DFT results

| Formula | Symmetry | Case | experiment | Method | Remark | Result |
|---|---|---|---|---|---|---|
| CoNiGeSi | Pmc21 | (010) surface, 5.8 Å film | - | DFT-PBEsol | - | surface energy 2.29 J/m2 |
| Ga4P3N | P-43m, no. 215 | - | - | DFT-PBE | doubtful | density of states N(E) averaged over approximately E_F ± 0.4 eV 0.033 states/eV per atom |
| Fe3InC | Pm-3m, no. 221 | substitutional aluminum impurity at the indium site, 25% Al substitution | - | SCAN | - | density of states N(E) averaged over approximately E_F ± 0.4 eV 0.723 states/eV per atom; electron spin polarization in an energy window around E_F -46.90 %; total magnetization of the cell 22.99 Bohr magnetons; largest atomic spin magnetic moment 2.063 Bohr magnetons |
| α-quartz SiO2 | - | (0001) facet, 9.1 Å thick layer | SiO2 (amorphous): ionisation energy = 9.4 eV | DFT-PBE | - | ionization potential 8.37 eV |
| Ti4C3N | Pm-3m | S substituting for C, 1 in 12 | - | PET-OMAD-S (machine-learned potential) | - | ΔE_sub -0.09 eV |
| SrCaOsH6 | F-43m | - | - | PET-OMAD-S (machine-learned potential) | - | average volume per atom 11.1 Å3/atom |
| calcite-type InBO3 | R-3c | neutral B vacancy, 40-atom cell, from the pure elements | - | DFT-r2SCAN | - | formation enthalpy 11.23 eV |
| NaScHgCd | P4mm, no. 99 | (1 1 0) facet, 7.4 Å thick layer | - | DFT-PBEsol | - | surface energy 0.81 J/m2 |
| LaGeSn | I-4m2, no. 119 | (1 0 0) facet, 4.3 Å thick layer | - | DFT (LDA) | doubtful: it includes the strain energy of another functional's geometry | surface energy 0.82 J/m2 |
| BaHg | Pm-3m, no. 221 | - | - | SCAN | - | density of states N(E) averaged over approximately E_F ± 0.4 eV 0.726 states/eV per atom |
| Ga2AlP3 | P3m1, no. 156 | (11-20) facet, 3.9 Å thick layer | - | DFT-PBEsol | - | E_vac − E_CBM 3.84 eV |
| Pd3Sb2Se2 | C2/m, no. 12 | - | - | DFT-PBE | - | average volume per atom 21.5 Å3/atom |